[MACE-MPA-0 (machine-learned potential)] Cd8SeTe7 (P3m1), P substituting for Se, 1 in 4: energy of substitution = 1.26 eV
[PET-MAD-S 1.6+D3(BJ) (machine-learned potential)] Y3Sc2In2N7 (Imm2), Pb substituting for In (site 2 of 2), 1 in 4: energy of substitution = 2.06 eV